Simulation summary

Calculations on an unsaturated bond on a Si atom bonded to three O atoms, close to the interface of SiO2 on Si0.75Ge0.25(001) strained to match Si (3.6 Å into the amorphous SiO2 from interface 2, total charge 0, reaction: Si-F + H2O → Si-OH + HF) with HSE06 hybrid DFT (remark: one path at one site in one model; the products have a lower arrangement; not checked against measurements) yield a final-state energy relative to the isolated neutral passivated site and gas-phase H2O of 0.63 eV. With RPBE, we obtain for Si dangling bond with two Si and one O back bonds near the interface of Si(001) with a HfO2/SiO2 stack (0.5 Å into the Si from interface 4, the lower (001) face of Si against SiO2, total charge 0, reaction: Si-H + H2O → Si-OH + H2) (remark: one path at one site in one model; the products have a lower arrangement; not checked against measurements) a final-state energy relative to the isolated neutral passivated site and gas-phase H2O of 0.25 eV.